| Crystal | Space group | System | Method | Result |
|---|---|---|---|---|
| VOCl | Pmmn | - | r2SCAN+rVV10 | shear modulus 29 GPa; E 71 GPa |
| thortveitite-type Cd2As2O7 | C2/m | V_O⁰ | DFT-r2SCAN | change in net magnetic moment per vacancy 0.00 μ_B |